crystal, symmetry, method, result
Ba2PtAg3In4, P-4m2, r2SCAN, width of the energy range where the principal components of Re ε differ in sign 0.00 eV; average imaginary part of the interband relative permittivity (800–2500 nm) 37
C12H20N6O2, P-1, r²SCAN+rVV10, elastic modulus c44 8.4 GPa; elastic modulus c55 3.9 GPa; elastic modulus c66 9.4 GPa; elastic modulus c14 -2.0 GPa; elastic modulus c15 -3.3 GPa; elastic modulus c16 5.7 GPa
Ca2Pd3AgAs4, P-4m2, r2SCAN, elastic shear modulus 23.0 GPa; Young's modulus E 63.9 GPa; Poisson ratio (ν) 0.39; ρ 6.84 g/cm^3; bulk modulus of elasticity 92.9 GPa; A^U 0.13
LaPdIn4, Cmcm, r2SCAN, nearest-neighbour Pd–In distance 2.65 Å; In–In nearest-neighbor distance 2.95 Å; nearest-neighbour La–In distance 3.23 Å
C4H8Br2CdN8, P21/c, r²SCAN+rVV10, electron effective mass me* at 13° from a 0.61 m_e; electron effective mass at 13° from c* 0.86 m_e; me*[010] 0.88 m_e
BaBiAlO4, P21/m, r2SCAN, Ba 5p PDOS per atom integrated over occupied states 5.9; centroid of the occupied Ba 5p PDOS (E_VBM = 0) -10.59 eV; Bi 6s PDOS per atom integrated over occupied states 1.6; centroid of the occupied Bi 6s PDOS (E_VBM = 0) -8.18 eV; Bi 6p PDOS per atom integrated over occupied states 1.5; centroid of the occupied Bi 6p PDOS (E_VBM = 0) -3.12 eV
CuS2, R-3m, r2SCAN, formation enthalpy -0.15 eV atom⁻¹
La4As2N2Se, C2/m, r²SCAN+rVV10, N NQCC (absolute value) 0.365 MHz; maximum nitrogen nuclear quadrupole resonance (NQR) frequency 0.333 MHz; electric field gradient Vzz at Se 1.72 ×10²¹ V/m²; selenium electric field gradient (EFG) asymmetry parameter 0.86
Sr7Ni, C2/c, r2SCAN, nearest-neighbour Sr–Ni distance 2.95 Å; Sr–Sr nearest-neighbor distance 4.14 Å
NaFeAlH6, P312, r2SCAN, formation enthalpy -0.20 eV atom⁻¹
BiCuS3, Pnma, r2SCAN, energy above the convex hull 108 meV atom⁻¹; atomization energy per atom 3.23 eV atom⁻¹; ρ 5.40 g/cm^3; E_form (SOC) -0.169 eV atom⁻¹
Cs2Ga2Sb2O7, P-3m1, HSE06, calculated bandgap 4.66 eV
Cs3KNp2Te6, C2/m, r²SCAN+rVV10, formation enthalpy -1.28 eV atom⁻¹
FeTaNbO6, P42nm, r²SCAN+U, ρ 6.75 g/cm^3
Nb6FeRh, I4/mmm, r2SCAN, average Nb Bader charge 0.33 e; average Fe Bader charge -0.53 e; average Rh Bader charge -1.47 e
Ba4CaZn5, P4/mmm, r2SCAN, formation enthalpy -0.17 eV atom⁻¹
C4H14F6N8S2Si, P-1, r²SCAN with spin–orbit coupling, spin-orbit-induced spin splitting in the valence band 0.00 meV; valence-band spin-splitting coefficient α 0.00 eV Å; conduction-band spin splitting 0.00 meV; conduction-band spin-splitting coefficient α 0.00 eV Å
Sr2Cu2CoO2Se2, I4/mmm, r2SCAN, electric field gradient Vzz at Sr 1.18 ×10²¹ V/m²; strontium electric field gradient (EFG) asymmetry parameter 0.00; Sr NQCC (absolute value) 8.71 MHz; maximum strontium nuclear quadrupole resonance (NQR) frequency 1.45 MHz; electric field gradient Vzz at Cu -0.163 ×10²¹ V/m²; copper electric field gradient (EFG) asymmetry parameter 0.07
C14H12CaN2O10, P-1, HSE06, calculated bandgap 3.74 eV
ScHfGa2, Amm2, r2SCAN, average Sc Bader charge 1.51 e; average Hf Bader charge 1.32 e; average Ga Bader charge -1.42 e
Ac3Al2VO9, P-3m1, r²SCAN+U, me* (DOS) 6.8 m_e; NC (300 K) 4.5e+20 per cm³; energy separation to the next conduction band of the same spin 1.11 eV; hole effective mass mh* 7.4 m_e; density of states effective mass of holes 7.4 m_e; valence band effective density of states Nv at 300 K 5e+20 per cm³
Ti5Ni2Ge, I4/mcm, r2SCAN, average imaginary part of the interband relative permittivity (800–2500 nm) 46
LaMg5, P6/mmm, r2SCAN, volume per atom 26.3 Å³ per atom
CuSi3P4, Fmm2, r2SCAN, electric field gradient Vzz at Cu -0.81 ×10²¹ V/m²; copper electric field gradient (EFG) asymmetry parameter 0.46; Cu NQCC (absolute value) 4.33 MHz; maximum copper nuclear quadrupole resonance (NQR) frequency 2.24 MHz